First-principles data

| Crystal | Space group | System | Theory | Remark | Result |
|---|---|---|---|---|---|
| Nb7 Sb8 Te6 | Im-3m | - | r²SCAN | the magnetic order is undecided | net magnetic moment 0.01 μB/atom |
| WMoN4 | Pm-3n | no spin | r²SCAN | - | volume 30.0 Å³/atom |
| Mo2 O4 Zn1 | Fd-3m | - | r2SCAN+U | - | formation energy -1.88 eV/atom |
| BiSnCl5 | Pca21 | - | r2SCAN+rVV10 | - | density 4.52 g/cm³; energy above competing phases 9 meV/atom; cohesive energy 3.01 eV/atom |
| Sc1 Te4 Ti1 Tl2 | P2/m | - | r²SCAN | the magnetic order is undecided | largest atomic moment 0.90 μB; magnetisation 0.05 T; size of the spin polarisation at Fermi level 70 %; lead of parallel spins over the best other order -1 meV per magnetic atom |
| Co2 Fe3 | I4/mmm | - | r²SCAN | - | shear modulus 107 GPa; Young's modulus 272 GPa |
| pyrochlore Ca2Ru2O7(311) surface | - | - | r²SCAN | may be polar | surface energy 1.49 J/m2 |
| Co6 Pt1 Rh1(113) surface | P4/mmm | - | r²SCAN | - | surface energy 2.32 J/m2 |
| Ag1 B1 F5 | P4/n | - | r2SCAN+rVV10 | - | net magnetic moment 0.00 μB/atom |
| zircon (ZrSiO4) | - | (110) surface | r²SCAN | - | surface energy 1.41 J/m2 |
| Sr3In2N4 | I41/acd | no spin | r²SCAN | - | formation energy -0.54 eV/atom |
| Pt4 Si1 | P6_3/mmc | - | r²SCAN | - | volume 15.0 Å³/atom |